formula  symmetry  case  method  remark  calculated electronic band gap [eV]
monoclinic CsAgAsCl6  C2  +1% uniaxial strain along [001]  HSE03  -  0.00
triclinic K3ZnF6  P-1  -1.5% biaxial strain in the (001) plane  r2SCAN meta-GGA  doubtful: a missing or small moment may come from starting with too little spin, or none  0.00
In5As4Sb  R3m  -0.75% uniaxial strain along [11-20]  HSE06 hybrid DFT  -  0.00
rhombohedral Ba3Be3AsP2H3  R3  -  PBE0  -  2.79
hexagonal ScTi  P-6m2  1 + 1 superlattice  HSE06 hybrid DFT  -  0.00
trigonal Sn2TaSe4Te2  P3m1  -  LDA (VWN)  -  0.00
hexagonal KGaSi  P63/mmc  -  DFT (PBEsol)  -  0.19
rhombohedral ordered InP0.5As0.5  R3m  -  HSE06 hybrid DFT  -  0.77